Calculated properties

At the r2SCAN level, Ba2TlInBr5Cl in No. 1 (remark: without LO-TO splitting) shows a maximum zone-center phonon frequency (no LO-TO splitting) of 181 cm-1.

According to PET-OMAD-S (machine-learned potential), cristobalite-type BPO4 in I-4 (remark: without LO-TO splitting) has a maximum zone-center phonon frequency (no LO-TO splitting) of 1089 cm-1.

At the PBEsol level, intermetallic SrPt3Sn2 in No. 191 (remark: without LO-TO splitting) shows a maximum zone-center phonon frequency (no LO-TO splitting) of 203 cm-1.

According to r2SCAN, the calcium magnesium phosphide CaMg5P4 in No. 164 (+1.6% isotropic strain within the (0001) plane) (remark: without LO-TO splitting) has a maximum zone-center phonon frequency (no LO-TO splitting) of 356 cm-1.

According to PBEsol, the yttrium silicide Y2Si in No. 166 (remark: without LO-TO splitting) has a maximum zone-center phonon frequency (no LO-TO splitting) of 272 cm-1.

At the SevenNet-0 (machine-learned potential) level, Ge2BiSbSe5 in No. 8 (remark: without LO-TO splitting) shows a maximum zone-center phonon frequency (no LO-TO splitting) of 175 cm-1.

At the r2SCAN level, Sc6As2PSe3 in No. 12 (+1.2% [100] uniaxial strain) (remark: without LO-TO splitting) shows a maximum zone-center phonon frequency (no LO-TO splitting) of 303 cm-1.

At the HSE06 level, the strontium palladium hydride SrPdH4 in No. 71 ([001], [100] shear strain component = +3%) (remark: without LO-TO splitting) shows a maximum zone-center phonon frequency (no LO-TO splitting) of 1968 cm-1.